W-site Re in 2H-tungsten diselenide in No. 194 (2H polytype, at the measured lattice, charge -1, atom: Se with 2 W at 2.52 to 2.56 Å and 1 Re at 2.55 Å, 2.5 Å from the defect) was studied in r²SCAN, where its Se Bader charge q (ground state) equals -0.50 e and its defect-induced change in the Bader charge on selenium equals 0.04 e.
Within r2SCAN+rVV10, PtSe2 in P-3m1 (1T polytype) is found to have a Bader charge of Se on the site beside 3 Pt of -0.08 e and a Bader charge of Pt on the site beside 6 Se of 0.15 e.
Within r²SCAN, Zn-site Sn in zinc selenide (ZnSe) (charge +2, atom: Se with 3 Zn at 2.55 Å and 1 Sn at 2.56 Å, 2.6 Å from the defect) is found to have a Se Bader charge q (ground state) of -0.72 e and a defect-induced change in the Bader charge on selenium of 0.08 e.
Within r2SCAN on r2SCAN+rVV10 geometries, a Se atom (bonded to 2 H, and to Ti of the surface) of intact adsorbed H2Se on clean C54-TiSi₂(001) (coverage 0.64 per nm²) (remark: the thin slab distorts; the surface is metastable, as it has a lower form; at best metastable, as a reacted form is lower) is found to have a ground-state q_Bader(Se) of 0.09 e, a Se Bader charge (core-hole state, incl. hole charge) of 0.04 e and an increase in the adsorbate's Bader electron population with the core hole (an overestimate of the charge transfer) of 0.77.
Re on Mo's site next to Se on S's site in 2H-MoS2 in P63/mmc (2H polytype, at the measured lattice, charge -1, atom: Se with 2 Mo at 2.52 to 2.56 Å, 1 Re at 2.54 Å and 7 S at 3.01 to 3.23 Å, part of the defect) was studied in r²SCAN, where its Se Bader charge q (ground state) equals -0.38 e.